With r2SCAN, we obtain for B4 Nb3 (space group Immm, no. 71) a square root of the a-axis mean-square displacement of Nb at 298 K of 0.044 Å, a b-axis RMS displacement of Nb at 298 K of 0.046 Å, a u_rms,∥c(Nb, 298 K) of 0.044 Å, a square root of the a-axis mean-square displacement of B at 298 K of 0.059 Å, a b-axis RMS displacement of B at 298 K of 0.061 Å and a u_rms,∥c(B, 298 K) of 0.061 Å.
With r2SCAN+U, we obtain for orthorhombic Li2NiO2 an E_above_hull of 56 meV atom⁻¹ and a theoretical density of 3.76 g/cm³.
Calculations on nickel digermanide (space group Cmce, no. 64) with r2SCAN yield a SC transition temperature (mu star = 0.10) of 0.76 K and a SC transition temperature (mu star = 0.16) of 0.11 K.
With r2SCAN+rVV10, we obtain for As4 Ba2 In2 Sr1 (space group C2/m, no. 12) (temperature: 600 K) a median free path of the heat carriers of 11 nm, a median group velocity of heat-carrying phonons of 1.8 km s⁻¹ and a median lifetime of the phonons responsible for heat conduction of 5.5 ps.